First-principles data

Q: What does SCAN+rVV10 give for YOI in Pmmn?
A: The ΔH$_{f}$ is -3.11 eV per atom.